Computed values

formula, space group, functional, "E_g (r2SCAN, no SOC) [eV]"
C8H40N4O16P4, "P2_1/c, monoclinic", r2SCAN meta-GGA, 6.62
Sr3MgNb2O9, "P-3m1, trigonal", r2SCAN meta-GGA, 3.28
C4H9NO3, "P2_12_12_1, orthorhombic", r2SCAN meta-GGA, 5.62
Rb2K2Au2O, Immm, r2SCAN meta-GGA, 0.98
AgCu2TaS4, I-42m, r2SCAN meta-GGA, 0.77
Cs2RhBr5, "I4mm, tetragonal", r2SCAN meta-GGA, 0.88
NaInSeS, "I2_12_12_1, orthorhombic", r2SCAN meta-GGA, 2.21
NaV2O6H, "C2/c, monoclinic", r2SCAN meta-GGA, 3.41